Calculated properties

With r2SCAN meta-GGA, we obtain for a (110)-oriented cubic Cr surface (Pm3̄n) (terminated by a half-occupied layer of Cr, with Cr beneath) a work function φ of 3.95 eV. Measurements on Cr (α, bcc, Im-3m) find a work function of 4.5 eV.

Calculations on a (110)-oriented tetragonal Ba₅Sr₄In₄ surface (I4/m) (Ba-terminated, with Ba beneath) with r2SCAN meta-GGA yield a work function φ of 2.12 eV.

Calculations on a (010)-oriented monoclinic Co₅Ga surface (C2/m) (terminated by a half-occupied layer of CoGa, with 2 Co beneath) with r2SCAN meta-GGA yield a work function φ of 4.63 eV.

With r2SCAN meta-GGA, we obtain for the (001) surface of Sc3Se (Cmcm) (ending in half a plane of ScSe over Sc) a work function φ of 3.40 eV.

With r2SCAN meta-GGA, we obtain for a (0001)-oriented hexagonal Fe₆Ge₂B surface (P6̄2m) (Fe₃B-terminated, with Fe₃Ge₂ beneath) a work function φ of 3.52 eV.

With r2SCAN meta-GGA, we obtain for a (100)-oriented cubic NdOs₄P₁₂ surface (Im3̄) (NdP₄-terminated, with 4 P beneath) a work function φ of 4.47 eV.

With r2SCAN meta-GGA, we obtain for a (001)-oriented tetragonal Sr₂Nb₅O₉ surface (P4/mmm) (terminated by a half-occupied layer of Sr, with 2 O beneath) a work function φ of 2.94 eV.

With r2SCAN meta-GGA, we obtain for a (0001)-oriented hexagonal Hf₃Al₃C₅ surface (P6₃/mmc) (Al-terminated, with C beneath) a work function φ of 2.92 eV.